Calculated properties

DFT-r2SCAN gives TiCuSn [No. 186] a plasma frequency of 1.76 eV, a rms Fermi velocity of 2.31 ×10⁵ m/s, a resistivity times mean free path of 39.7 ×10⁻¹⁶ Ω m², a lowest plasma frequency of 1.23 eV, a highest plasma frequency of 2.50 eV and a resistivity times mean free path along best axis of 20.8 ×10⁻¹⁶ Ω m².
DFT-r2SCAN predicts that RhPt$_{2}$Zn$_{6}$ [No. 12] has a plasma frequency of 6.11 eV, a rms Fermi velocity of 9.38 ×10⁵ m/s, a resistivity times mean free path of 12.6 ×10⁻¹⁶ Ω m², a lowest plasma frequency of 4.88 eV, a highest plasma frequency of 7.38 eV and a resistivity times mean free path along best axis of 8.80 ×10⁻¹⁶ Ω m².
DFT-r2SCAN predicts that Pd$_{7}$GaGe$_{2}$ [No. 139] has a plasma frequency of 4.46 eV, a rms Fermi velocity of 6.26 ×10⁵ m/s, a resistivity times mean free path of 16.6 ×10⁻¹⁶ Ω m², a lowest plasma frequency of 4.18 eV, a highest plasma frequency of 4.97 eV and a resistivity times mean free path along best axis of 13.1 ×10⁻¹⁶ Ω m².
DFT-r2SCAN predicts that Zr$_{6}$RuN$_{4}$ [No. 63] has a plasma frequency of 3.50 eV, a rms Fermi velocity of 4.24 ×10⁵ m/s, a resistivity times mean free path of 17.9 ×10⁻¹⁶ Ω m², a lowest plasma frequency of 2.50 eV, a highest plasma frequency of 4.02 eV and a resistivity times mean free path along best axis of 14.5 ×10⁻¹⁶ Ω m².